DFT results

(10-10) surface of α-quartz SiO2 bearing 7.6 vicinal silanols per nm², band of the bend of OH bonded to Si (one mode per cell) at the reacting site before the step O-H* + SiMe3(NMe2) → O-SiMe3* + HNMe2, 1.3 nm² cell by DFT (PBEsol) (remark: not checked against measurements; rough, from few k-points) → IR intensity per cell summed over both in-plane directions 120 km/mol
otherwise bare Si(001)-2×1, band of the scissor of SiH2 bonded to two Ge (one mode per cell) at the reacting site before the step SiH2* → SiH* + H* (bridging neighbouring atoms of two dimers in one row (Ge and Ge)), 2.4 nm² cell by rev-vdW-DF2 (remark: not checked against measurements) → IR intensity per cell with the field normal to the surface 48 km/mol
InGaZnO4 (amorphous, surface OH: 6.9 nm⁻²), band of the Ga-O stretch of O bonded to Ga and Si (mixed with the Si-O stretch of O bonded to Ga and Si; one mode per cell) at the reacting site before the step O-H* + O-SiH3* → (O)2SiH2* + H2 (earlier: SiH3(NiPr2) binds at O-H and loses NiPr2 as HNiPr2), 1.2 nm² cell by rev-vdW-DF2 (remark: not checked against measurements; one small patch, and a learned potential made the glass) → IR intensity per cell with the field normal to the surface 2.4 km/mol
clean (111) surface of iridium, band of the Ir-C stretch of CH2 bonded to C and Ir (2 modes per cell) at the reacting site after the step ZnEt* → Zn* + Et* (earlier: ZnEt2 dissociates at its bond to Et), 1.0 nm² cell by rev-vdW-DF2 (remark: not checked against measurements; the product may have lower forms) → IR intensity per cell with the field normal to the surface 0.3 km/mol